Computed values

rev-vdW-DF2 gives the reaction Zr(N(CH3)2)4* + H* → Zr(N(CH3)2)3* + HN(CH3)2* on Al-terminated D023-ZrAl3(110) a r(Zr···N) of the scissile bond in the transition structure of 4.00 Å, a forming N-H bond distance at the TS of 1.51 Å, a ν‡ (magnitude of the imaginary frequency, fixed slab) of 1222 cm^-1, a net charge on the adsorbate at the saddle point (Bader partitioning) of -1.28 e and a zero-point energy correction to the forward activation energy of -0.08 eV.